Q: What does PBE0-D3(BJ)//ωB97X-D3(BJ) give for the gas-phase dissociative electron attachment e⁻ + Al(Me-amd) → Al + Me-amd⁻ (Me-amd: N,N'-dimethylacetamidinato) (remark: not checked against measurements)?
A: The thermochemical threshold energy at 0 K is 2.66 eV.

Task: estimate the B2GP-PLYP-D3(BJ)//ωB97X-D3(BJ) result for the gas-phase ion-pair process e⁻ + BCl2(OSiH3) → BCl2⁺ + SiH3O⁻ + e⁻ (remark: not checked against measurements).
Answer: thermochemical threshold energy at 0 K 10.52 eV